Computed values

AgZnGaS3 (Cm, #8) by Boltzmann equation in r2SCAN => Tr(κ_L)/3 at room temperature from DFT (r2SCAN) and the Boltzmann transport equation 3.15 W/(m K), worst-direction phonon thermal conductivity k_ph at room temperature (Boltzmann transport, r2SCAN) 2.58 W/(m K), max/min LTC anisotropy at room temperature (DFT-r2SCAN + BTE) 1.44, average phonon linewidth-to-frequency ratio at room temperature from the Boltzmann transport equation with r2SCAN 2.76 %, fractional contribution of intermode tunnelling to κ_ph at room temperature from the phonon Boltzmann equation in r2SCAN 2.78 %